{"compound": "tetragonal Ga₈PdMg₂", "space_group": "P4/mmm", "system": "neutral vacancy on the Ga sublattice (site 2 of 3), 33-atom host supercell", "method": "HSE06 hybrid DFT", "density of electronic states g(E) within roughly 0.4 eV on either side of the Fermi level [states/eV per atom]": 0.305}
{"compound": "orthorhombic WNbTaSi₆", "space_group": "Fmm2", "method": "r²SCAN+SOC", "density of electronic states g(E) within roughly 0.4 eV on either side of the Fermi level [states/eV per atom]": 0.238}
{"compound": "cubic RhV₆Si", "space_group": "Pm3̄", "system": "Ga atom occupying a Si lattice site, substituted fraction x = 1/4", "method": "MS0", "density of electronic states g(E) within roughly 0.4 eV on either side of the Fermi level [states/eV per atom]": 0.989}
{"compound": "Ti2MoAl8Ni", "space_group": "P3m1", "method": "N12-SX", "density of electronic states g(E) within roughly 0.4 eV on either side of the Fermi level [states/eV per atom]": 0.381}
{"compound": "monoclinic NiFeHf₆", "space_group": "C2/m", "method": "r2SCAN meta-GGA", "density of electronic states g(E) within roughly 0.4 eV on either side of the Fermi level [states/eV per atom]": 0.992}
{"compound": "orthorhombic Al₈CoRu₇", "space_group": "Cmmm", "system": "neutral vacancy on the Al sublattice (next to 8 Ru), 32-atom host supercell", "method": "HISS", "density of electronic states g(E) within roughly 0.4 eV on either side of the Fermi level [states/eV per atom]": 0.496}
{"compound": "orthorhombic Al₆Rh₂CoRu₃", "space_group": "Cmmm", "method": "HSE06 hybrid DFT", "density of electronic states g(E) within roughly 0.4 eV on either side of the Fermi level [states/eV per atom]": 0.273}
{"compound": "orthorhombic CrB₄ (chromium tetraboride)", "space_group": "Immm", "system": "N atom occupying a B lattice site, substituted fraction x = 1/24", "method": "DFT (PBEsol)", "density of electronic states g(E) within roughly 0.4 eV on either side of the Fermi level [states/eV per atom]": 0.149}
{"compound": "La3InSn3", "space_group": "C2/m", "method": "vdW-DF-cx", "density of electronic states g(E) within roughly 0.4 eV on either side of the Fermi level [states/eV per atom]": 0.705}
{"compound": "tetragonal W₂La₃N₆", "space_group": "I4/mmm", "system": "neutral vacancy on the La sublattice (9-fold site), 33-atom host supercell", "method": "HISS", "density of electronic states g(E) within roughly 0.4 eV on either side of the Fermi level [states/eV per atom]": 0.224}
{"compound": "rhombohedral Co₇IrSi₈", "space_group": "R3", "method": "BEEF-vdW", "density of electronic states g(E) within roughly 0.4 eV on either side of the Fermi level [states/eV per atom]": 0.441}
{"compound": "rhombohedral W₃Ta₂S₉Se", "space_group": "R3m", "system": "neutral vacancy on the W sublattice (site 1 of 3), 45-atom host supercell", "method": "HSE06 hybrid DFT", "density of electronic states g(E) within roughly 0.4 eV on either side of the Fermi level [states/eV per atom]": 0.296}
{"compound": "tetragonal LaMgSi₂", "space_group": "I4₁/amd", "system": "neutral vacancy on the Mg sublattice, 32-atom host supercell", "method": "SOGGA11", "density of electronic states g(E) within roughly 0.4 eV on either side of the Fermi level [states/eV per atom]": 0.310}
{"compound": "trigonal YBa₃Sb₂O₉", "space_group": "P3̄m1", "system": "neutral antisite Y on the Ba sublattice (site 1 of 2), 30-atom host supercell", "method": "r2SCAN meta-GGA", "remark": "doubtful: the cell's symmetry or starting geometry may have kept it from a lower structure", "density of electronic states g(E) within roughly 0.4 eV on either side of the Fermi level [states/eV per atom]": 0.074}
{"compound": "tetragonal Ir₃Si", "space_group": "I4/mcm", "method": "SCAN+rVV10", "density of electronic states g(E) within roughly 0.4 eV on either side of the Fermi level [states/eV per atom]": 0.482}
{"compound": "trigonal Nb₂TaSiC₄", "space_group": "P3m1", "system": "neutral antisite Ta on the Si sublattice, 32-atom host supercell", "method": "DFT-LDA", "density of electronic states g(E) within roughly 0.4 eV on either side of the Fermi level [states/eV per atom]": 0.407}
{"compound": "orthorhombic Nb₅Si₃ (pentaniobium trisilicide)", "space_group": "Fmmm", "method": "rev-vdW-DF2", "density of electronic states g(E) within roughly 0.4 eV on either side of the Fermi level [states/eV per atom]": 0.433}
{"compound": "Co6NiCu3", "space_group": "P3m1", "system": "Pd substituting for Cu (site 1 of 3), 16.7% Pd", "method": "HSE03", "density of electronic states g(E) within roughly 0.4 eV on either side of the Fermi level [states/eV per atom]": 0.363, "electron spin polarization in an energy window around EF [%]": -33.33, "total magnetic moment per cell [Bohr magnetons]": 25.82, "maximum site-projected spin moment [Bohr magnetons]": 2.160}
{"compound": "tetragonal AuSc₅Mg₄", "space_group": "P4/mmm", "system": "neutral vacancy on the Au sublattice, 40-atom host supercell", "method": "SOGGA", "density of electronic states g(E) within roughly 0.4 eV on either side of the Fermi level [states/eV per atom]": 1.098}
{"compound": "trigonal Cu₄Ba₃P₄", "space_group": "P3̄m1", "system": "As atom occupying a P lattice site (3-fold site), substituted fraction x = 1/12", "method": "SCAN+rVV10", "density of electronic states g(E) within roughly 0.4 eV on either side of the Fermi level [states/eV per atom]": 0.404}
{"compound": "rhombohedral Zn₉Hf₂La", "space_group": "R3̄m", "system": "neutral vacancy on the Hf sublattice, 36-atom host supercell", "method": "r²SCAN+D3(BJ)-ATM", "density of electronic states g(E) within roughly 0.4 eV on either side of the Fermi level [states/eV per atom]": 0.524}
{"compound": "orthorhombic Pt₂MoSi₃", "space_group": "Pmc2₁", "system": "Ag atom occupying a Pt lattice site (10-fold site), substituted fraction x = 1/8", "method": "DFT (PBEsol)", "density of electronic states g(E) within roughly 0.4 eV on either side of the Fermi level [states/eV per atom]": 0.249}
{"compound": "tetragonal Sn₂Nb₂ZrHf", "space_group": "I4mm", "method": "N12", "density of electronic states g(E) within roughly 0.4 eV on either side of the Fermi level [states/eV per atom]": 0.607}
{"compound": "rhombohedral Bi₂AuPd₃Sb₆", "space_group": "R3̄", "method": "HISS", "density of electronic states g(E) within roughly 0.4 eV on either side of the Fermi level [states/eV per atom]": 0.331}
{"compound": "Sc2Ti2BiSb", "space_group": "I4mm", "system": "neutral Sb-on-Ti antisite, 30-atom cell", "method": "WC", "density of electronic states g(E) within roughly 0.4 eV on either side of the Fermi level [states/eV per atom]": 1.015}
{"compound": "monoclinic Nb₄TaSi₃", "space_group": "C2/c", "system": "neutral antisite Ta on the Nb sublattice, 32-atom host supercell", "method": "HSE06 hybrid DFT", "density of electronic states g(E) within roughly 0.4 eV on either side of the Fermi level [states/eV per atom]": 0.409}
{"compound": "SbAs2Se6", "space_group": "C2/c", "system": "Sn substituting for As, 1 in 8", "method": "r2SCAN meta-GGA", "remark": "doubtful: the cells may differ in a second way, such as a distortion that only some of them made, so their differences needn't come from the stated change", "density of electronic states g(E) within roughly 0.4 eV on either side of the Fermi level [states/eV per atom]": 0.293}
{"compound": "monoclinic WTa₂Zr₂C₅", "space_group": "C2/m", "system": "Si atom occupying a C lattice site (next to 3 Ta and 3 Zr), substituted fraction x = 1/15", "method": "r²SCAN+D3(BJ)", "density of electronic states g(E) within roughly 0.4 eV on either side of the Fermi level [states/eV per atom]": 0.258}
{"compound": "CuSnSb2", "space_group": "I-42d", "method": "DFT (PBEsol)", "density of electronic states g(E) within roughly 0.4 eV on either side of the Fermi level [states/eV per atom]": 0.456}
{"compound": "trigonal NbZr₂Hf₂S₁₀", "space_group": "P3m1", "system": "neutral vacancy on the Hf sublattice (site 2 of 2), 45-atom host supercell", "method": "r²SCAN+D3(BJ)", "remark": "doubtful: the cells may differ in a second way, such as a distortion that only some of them made, so their differences needn't come from the stated change", "density of electronic states g(E) within roughly 0.4 eV on either side of the Fermi level [states/eV per atom]": 0.113}
{"compound": "tetragonal Ni₂PdSi₂", "space_group": "P4/mbm", "system": "neutral vacancy on the Si sublattice, 30-atom host supercell", "method": "MGGAC", "density of electronic states g(E) within roughly 0.4 eV on either side of the Fermi level [states/eV per atom]": 0.295}
{"compound": "Ca4MgAg3", "space_group": "P4/mmm", "system": "neutral Ag vacancy (site 3 of 3), 32-atom cell", "method": "r2SCAN meta-GGA", "density of electronic states g(E) within roughly 0.4 eV on either side of the Fermi level [states/eV per atom]": 0.706}